reaction 11/4 IrSi(s) + Ir(CH2CHCH2)(CO)3(g) → 5/4 Ir3Si(s) + 3/2 SiO2(s) + 19/4 C(s) + 5/4 CH4(g)
functional: r2SCAN+rVV10//rev-vdW-DF2
remark: this method missed its lab check, putting depositions too far uphill
electronic reaction energy: -9.68 eV
reaction free energy with each gas at 1 bar (200 °C): -8.87 eV
reaction free energy with each gas at 1 bar (300 °C): -8.71 eV
reaction free energy with each gas at 1 bar (400 °C): -8.55 eV

a-SiO2 (4.1 OH/nm²), dichlorobis(cyclopentadienyl)hafnium adsorbed on a full inhibitor layer of bis(dimethylamino)dimethylsilane (bound by SiMe2(NMe2)2 + H* → SiC4H12N* + C2H7N; 2.1 per nm²), less one molecule per cell,, in-plane cell area 1.45 nm², pressure of the gas 10 Pa
functional: transition-state theory on optB88-vdW//r2SCAN+rVV10
remark: not checked against measurements; one patch of a glass that a learned potential made; the reference layer relaxed to a lower form; the slab has a lower form; with estimated vibrations
log10 of the equilibrium fractional coverage by the intact molecule, ignoring reactions (250 °C): -3.9

amorphous In-Ga-Zn oxide (In:Ga:Zn = 2:1:1), O atom (neighbours In at 2.11 Å (which has 5 O), In at 2.12 Å (6 O), In at 2.21 Å (5 O), In at 2.32 Å (6 O)), defect-free, quenched sample 4
functional: r2SCAN ΔSCF
remark: not checked against measurements; a learned potential made the glass
core-level O 1s binding-energy shift (relative to its element's mean in the defect-free film): 0.11 eV

cubic MgCuSn intermetallic in F-43m
functional: GGA-PBEsol
remark: not checked against measurements
ballistic conductance per area (across the (001) plane): 0.711 ×10¹⁵ S/m²
ballistic conductance per area (across the (110) plane): 0.692 ×10¹⁵ S/m²
ballistic conductance per area (across the (111) plane): 0.718 ×10¹⁵ S/m²
ballistic conductance per area (mean over all planes): 0.707 ×10¹⁵ S/m²

Ta-doped InGaZnO4 (R3m, 6.25% of Ga sites, 7.7×10²⁰ cm⁻³), layered Ga/Zn ordering, periodically repeated neutral impurities, r2SCAN lattice of the pure host crystal, spin-orbit coupling not included
functional: r²SCAN
remark: the same calculation in HSE06 missed its lab check
calculated change in the band gap (undoped host with as many electrons in jellium): 0.000 eV
rise of the absorption edge (undoped host with as many electrons in jellium): 1.447 eV
optical effective mass (undoped host with as many electrons in jellium): 0.497 m_e
unscreened plasma energy (undoped host with as many electrons in jellium): 2.06 eV

gaseous BMe2(NSi2H6), name: (disilylamino)dimethylborane
functional: CCSD(T)//ωB97X-D3(BJ)
vertical ionization energy: 10.15 eV

cubic gallium tantalum selenide GaTa4Se8 in F-43m, r²SCAN geometry
functional: HSE06 + Boltzmann transport with a constant mean free path
remark: the same calculation in r2SCAN missed its lab check
ordinary weak-field Hall coefficient at 295 K (negative if electron-like): -11.3 ×10⁻¹⁰ m³/C

perovskite-phase KTaO3, (001) film, biaxial ε∥ = +3%, SG Amm2, pc axes a ≤ b
functional: LDA
remark: not checked against measurements; the cell is polar, so this may be a frozen ferroelectric's response; the soft mode is very sensitive to the pseudopotentials
ionic polarization from formal charges: 24.8 μC/cm²

hydroxyl-covered monoclinic HfO2(001) with 7.6 bridged OH groups per nm², band of the bend of OH bonded to three Hf (mixed with the bend of OH bonded to two Hf; the higher in wavenumber of 2 such; one mode per cell) at the reacting site after the step O-H* + HfCl4 → O-HfCl3* + HCl, cell covering 1.1 square nanometres
functional: r2SCAN+rVV10
remark: the product may have lower forms
share of the named motion in the band: 72 %

reaction ScCp3* → Sc(cyclo[CCHCHCHCH])Cp2* + H* on Al/Sc-terminated Al3Sc(111)
functional: harmonic transition-state theory on r2SCAN+rVV10//rev-vdW-DF2
remark: the same calculation in rev-vdW-DF2 missed its lab check on barriers; a lower path, on which other bonds change too, may exist
log10 of the forward rate constant in s⁻¹ (200 °C): 3.3
log10 of the forward rate constant in s⁻¹ (300 °C): 5.1
log10 of the forward rate constant in s⁻¹ (400 °C): 6.3
log10 of the reaction probability per collision from the gas (300 °C): -0.3

surface reaction AlH2F_ads → AlH2_ads + F_ads on RhAl(110), Al/Rh termination
functional: harmonic transition-state theory on rev-vdW-DF2
remark: this method missed its lab check on barriers; the saddle has no imaginary mode on a rigid slab
log10 of the forward rate constant in s⁻¹ (200 °C): -2.8
log10 of the forward rate constant in s⁻¹ (300 °C): -0.3
log10 of the forward rate constant in s⁻¹ (400 °C): 1.5
log10 of the backward rate constant in s⁻¹ (300 °C, per site at unit coverages): 10.2
log10 of the reaction probability per collision from the gas (300 °C): 0.0

gas-phase dissociative electron attachment e⁻ + iPrOH → iPr⁻ + OH, parent molecule: isopropanol
functional: r2SCAN-D4//ωB97X-D3(BJ)
remark: not checked against measurements
thermochemical threshold energy at 0 K: 4.13 eV

cubic Ag (silver) in Fm-3m, free-standing (111) slab, 1.9 nm thick,, 8 monolayers
functional: r²SCAN
remark: not checked against measurements
excess energy over the bulk crystal (0 K): 0.104 eV/atom
excess energy per nominal surface area (0 K): 0.91 J/m²

otherwise H-covered Ge(001)-2×1, reaction Ge2H6(g) → GeH3* + GeH3* (dissociative adsorption; GeH3 goes to the Sn atom and GeH3 to the Ge atom) at the two atoms of one dimer (bare Ge and bare Sn), 2.56 nm² cell
functional: RPBE//r2SCAN+rVV10
remark: r2SCAN+rVV10 missed its lab check on barriers; a lower path may exist
activation barrier (from the adsorbed state): 0.98 eV
transition-state energy (relative to the separated reactants): 1.23 eV
overall barrier (largest rise from any state to a later one): 1.23 eV

interfacial N at coincident Ru(0001)/TiN(001), areal solute density 1/1.01 nm⁻², commensurate 16:11 surface cells, θ = 4.3°, ε(TiN) = 3.1%, -0.2%
functional: r²SCAN
remark: not checked against measurements; an idealized interface, with no sites tried inside the TiN
free-surface segregation energy from an interstitial site in bulk Ru (negative if bound) (solute on the TiN fracture surface): -0.97 eV

the reaction CH2CO* → CH2* + CO* on Mo(321)
functional: harmonic transition-state theory on optB88-vdW//rev-vdW-DF2
remark: the same calculation in rev-vdW-DF2 missed its lab check on barriers
log10 of the forward rate constant in s⁻¹ (200 °C): 5.3
log10 of the forward rate constant in s⁻¹ (300 °C): 6.7
log10 of the forward rate constant in s⁻¹ (400 °C): 7.8
log10 of the backward rate constant in s⁻¹ (300 °C, per site at unit coverages): 4.5
log10 of the reaction probability per collision from the gas (300 °C): 0.0

Si (silicon), H-Ag pair (H_{i}–Ag_{Si}), μ_tot(q = -1) = 1 μB, μ_tot(q = -2) = 0 μB
functional: HSE06 + one-dimensional multiphonon theory
remark: one charge would lose its carrier to a band; this level is far from its measurements; such values missed their lab check badly, and real capture can be far faster
direct multiphonon capture cross-section at 300 K (electron capture at charge -1): 1.1e-18 cm²
direct multiphonon capture cross-section at 150 K (electron capture at charge -1): 2.3e-19 cm²
direct multiphonon capture cross-section at 450 K (electron capture at charge -1): 1.8e-18 cm²
direct multiphonon capture coefficient at 300 K (electron capture at charge -1): 2.2e-11 cm³/s
activation energy of the capture cross-section near 300 K (electron capture at charge -1): 0.04 eV

LaRh3B2 in P6/mmm, r2SCAN structure
functional: PBEsol + Boltzmann transport with a constant mean free path
remark: not checked against measurements
transverse orbital magnetoresistance Δρ/ρ (averaged over three axes, with field times mean free path at 100 T nm): 0.87 %
transverse orbital magnetoresistance Δρ/ρ (averaged over three axes, with field times mean free path at 1000 T nm): 37 %
longitudinal orbital magnetoresistance Δρ/ρ (averaged over three axes, with field times mean free path at 100 T nm): 0.39 %
longitudinal orbital magnetoresistance Δρ/ρ (averaged over three axes, with field times mean free path at 1000 T nm): 11 %

alpha-Al2O3 in R-3c, F on O's site next to a vacancy of O, in its lowest form at each charge
functional: r²SCAN
remark: not checked against measurements
transition level above valence band (0/-1): 6.39 eV
pressure coefficient of the transition level's height above the valence band (0/-1): 29 meV/GPa
pressure coefficient of the transition level's depth below the conduction band (0/-1): 21 meV/GPa

Ir adatom on freestanding perfect graphene, biaxially stretched by 6%
functional: HSE06+rVV10 on r2SCAN+rVV10 geometries
remark: not checked against measurements
barrier to pass through the sheet from where it lands: 2.49 eV

ZnO (zinc oxide), S-Ag pair (S_{O}–Ag_{Zn}), charge -1, atom: S with 3 Zn at 2.22 to 2.23 Å and 1 Ag at 2.45 Å, part of the defect
functional: HSE06 ΔSCF on r2SCAN geometries
remark: such values missed their lab check, which had only other elements
core-level S 2p binding-energy shift (relative to S on O's site at charge 0): -0.71 eV

AlAs (aluminum arsenide), Si interstitial defect (Si_{i})
functional: DD-RSH-CAM
remark: a lower state may be missing; a charge may not be stable; this method missed its lab check on levels
emission width at 300 K (hole capture at charge +1): 0.34 eV

a-InGaZnO (In:Ga:Zn = 4:2:3), O atom (bonded to 2 In and 2 Zn; 3.29 Å from the defect) at interstitial H (charge +1; as a hydroxyl; nearest metals Zn at 2.4 Å, In at 2.4 Å, In at 2.7 Å, In at 2.8 Å and In at 3.0 Å)
functional: HSE06 on r2SCAN geometries
remark: such values missed their lab check; a learned potential made the glass
quadrupole coupling C_Q of ¹⁷O: -1.96 MHz

bare cubic TaN(100), recoil ejection of N from the surface, kick along the outward normal to the N atom, which has 5 N-Ta bonds to the surface and is outermost, 0.77 nm² cell at 0 K, one trajectory after a recoil of 7.99 eV
functional: r2SCAN molecular dynamics
gain in potential energy (at 5.21 fs): 0.69 eV
gain in potential energy (at 10.87 fs): 2.44 eV
gain in potential energy (at 16.46 fs): 4.35 eV
gain in potential energy (at 25.55 fs): 6.16 eV
gain in potential energy (at 38.98 fs): 7.00 eV
gain in potential energy (at 55.73 fs): 7.24 eV